{"compound": "ZrTaHf₂", "space_group": "Fm3̄m, no. 225", "method": "GGA-PBEsol", "bulk modulus [GPa]": 124}
{"compound": "YbLuCo₄", "space_group": "I4̄m2, no. 119", "method": "HISS", "remark": "doubtful: it includes the strain energy of another functional's geometry", "energy of mixing from YbCo2 and LuCo2 in the Fd-3m structure [meV/atom]": 28.44}
{"compound": "LuKO2", "space_group": "R-3m", "method": "DD-RSH-CAM", "theoretical smallest direct gap [eV]": 3.567}
{"compound": "Au2GeSe3", "space_group": "Cc", "method": "r²SCAN", "hole mass (harmonic mean over directions) [m_e]": 0.758}